Calculated properties

Cd4Zn4S7Se (P3m1) by PBEsol (remark: doubtful) => mean electronic dielectric constant ε∞ 6.506, lattice thermal conductivity at room temperature, averaged over x, y and z 4.829 W m⁻¹ K⁻¹, lattice thermal conductivity perpendicular to the c axis at room temperature 5.497 W m⁻¹ K⁻¹, κL,c(300 K) 3.494 W m⁻¹ K⁻¹, directionally averaged lattice thermal conductivity at room temperature without isotope scattering 4.982 W m⁻¹ K⁻¹, directionally averaged long-wavelength refractive index 2.551
NbVB2 (Pmc21) by r²SCAN+SOC => E_form -0.83 eV/atom
SrHgAsH (P3m1) by r2SCAN (remark: doubtful: two programs disagree under PBEsol) => CBM effective mass 0.21 m_0
SrAl (P63/mmc) by PBEsol+D3(BJ) => calculated band gap 0.00 eV